First-principles data

Compound, Space group, Case, Theory, Remark, Result
Cu2ZnSnS4, I-4, -1% biaxial strain in the (001) plane, GGA-PBEsol, -, "elastic strain energy 1.144 meV per atom; average in-plane normal stress (+ tensile, − compressive) -0.870 GPa"
PbTl₂GeTe₂, -, "freestanding sheet, -1.2% uniaxial strain along a shortest lattice vector", GGA-PBEsol, -, "elastic strain energy 0.733 meV per atom; σ_2D (uniaxial, tensile positive) -0.625 N/m"
pyrite-type PtP2, Pa-3, "+3% biaxial strain in the (001) plane, other dimensions held", r²SCAN, -, "elastic strain energy 40.22 meV per atom; average in-plane normal stress (+ tensile, − compressive) 12.83 GPa"
yttrium aluminum oxide (YAlO₃), "R-3c, rhombohedral", +0.5% biaxial strain in the (0001) plane, PW91, -, "elastic strain energy 0.715 meV per atom; average in-plane normal stress (+ tensile, − compressive) 2.357 GPa"
Y-Mn-Bi compound YMnBi₂, "I4/mmm, tetragonal", +3% biaxial strain in the (100) plane, MACE-MPA-0 (machine-learned potential), -, "elastic strain energy 10.56 meV per atom; average in-plane normal stress (+ tensile, − compressive) 2.096 GPa"
ThCr2Si2-type BaFe₂As₂, -, +1.2% biaxial strain in the (001) plane, MACE-MPA-0 (machine-learned potential), -, "elastic strain energy 1.374 meV per atom; average in-plane normal stress (+ tensile, − compressive) 0.957 GPa"
SnSi11, P-4m2, +1% biaxial strain in the (001) plane, PET-OMat-S (machine-learned potential), -, "elastic strain energy 1.917 meV per atom; average in-plane normal stress (+ tensile, − compressive) 1.391 GPa"
lithium hafnium oxide (Li₂HfO₃), "C2/m, monoclinic", +3% biaxial strain in the (001) plane, DFT-LDA, -, "elastic strain energy 18.49 meV per atom; average in-plane normal stress (+ tensile, − compressive) 9.531 GPa"
wurtzite SiGe, "P6₃mc, hexagonal", -2.4% uniaxial strain along [11-20], Tersoff (force field), -, elastic strain energy 5.568 meV per atom; longitudinal stress in uniaxial tension (+) or compression (−) -3.444 GPa
Pt-Au-Zn compound Pt₆Au₅Zn, "P-6m2, hexagonal", -0.8% biaxial strain in the (10-10) plane, PET-MAD-S 1.6 (machine-learned potential), -, "elastic strain energy 1.585 meV per atom; average in-plane normal stress (+ tensile, − compressive) -1.968 GPa"
MgZnO2, Pmn21, -1% biaxial strain in the (001) plane, PBE+D3(BJ), -, "elastic strain energy 0.746 meV per atom; average in-plane normal stress (+ tensile, − compressive) -0.976 GPa"
Ga3AlP4, Amm2, +2% biaxial strain in the (001) plane, PET-OMAD-S (machine-learned potential), -, "elastic strain energy 5.835 meV per atom; average in-plane normal stress (+ tensile, − compressive) 2.274 GPa"
gallium aluminum oxide (GaAlO₃), "R3c, rhombohedral", -3% uniaxial strain along [0001], SevenNet-l3i5 (machine-learned potential), -, elastic strain energy 8.726 meV per atom; longitudinal stress in uniaxial tension (+) or compression (−) -9.841 GPa
barium zinc molybdenum oxide (Ba₂ZnMoO₆), "Fm-3m, cubic", -1.5% biaxial strain in the (001) plane, MACE-MPA-0 (machine-learned potential), -, "elastic strain energy 2.476 meV per atom; average in-plane normal stress (+ tensile, − compressive) -2.021 GPa"
cadmium zinc oxide (Cd₃Zn₂O₅), "R-3m, rhombohedral", +1% uniaxial strain along [0001], r²SCAN, -, elastic strain energy 0.664 meV per atom; longitudinal stress in uniaxial tension (+) or compression (−) 1.848 GPa
NbTi3O8, Pmm2, +2.25% shear strain between [010] and [100], MACE-MPA-0 (machine-learned potential), -, elastic strain energy 0.670 meV per atom; tangential stress 0.528 GPa
ScBiSb₂Te₆, -, "freestanding sheet, +1.5% biaxial strain in its plane", CHGNet 0.3.0 (machine-learned potential), -, elastic strain energy 0.987 meV per atom; average in-plane stress (tensile positive) 0.308 N/m
fluorite ThO₂, -, -2% biaxial strain in the (001) plane, SevenNet-l3i5 (machine-learned potential), -, "elastic strain energy 14.99 meV per atom; average in-plane normal stress (+ tensile, − compressive) -8.286 GPa"
zirconium titanium nitride (ZrTi₃N₄), "Pm-3m, cubic", "+2% uniaxial strain along [001], other dimensions held", MACE-MPA-0 (machine-learned potential), -, elastic strain energy 5.844 meV per atom; longitudinal stress in uniaxial tension (+) or compression (−) 8.602 GPa
iron cobalt boride (Fe₃CoB₄), "Pm, monoclinic", -2.25% biaxial strain in the (001) plane, PET-OMat-S (machine-learned potential), -, "elastic strain energy 11.27 meV per atom; average in-plane normal stress (+ tensile, − compressive) -10.26 GPa"
Cd₂SeTe, "Pmn2₁, orthorhombic", +4.5% shear strain between [001] and [100], r²SCAN, -, elastic strain energy 2.437 meV per atom; tangential stress 0.540 GPa
Ba2ZrTiO6, P4mm, +1.5% biaxial strain in the (001) plane, rigid-ion Morse (force field), doubtful, "elastic strain energy 6.143 meV per atom; average in-plane normal stress (+ tensile, − compressive) 4.620 GPa"
GaAlAsSb, "P3m1, trigonal", -1% biaxial strain in the (0001) plane, MACE-MPA-0+D3(BJ) (machine-learned potential), -, "elastic strain energy 2.146 meV per atom; average in-plane normal stress (+ tensile, − compressive) -1.365 GPa"
ZnSiN₂, "P3m1, trigonal", +0.5% uniaxial strain along [0001], GGA-PBE, -, elastic strain energy 0.268 meV per atom; longitudinal stress in uniaxial tension (+) or compression (−) 1.587 GPa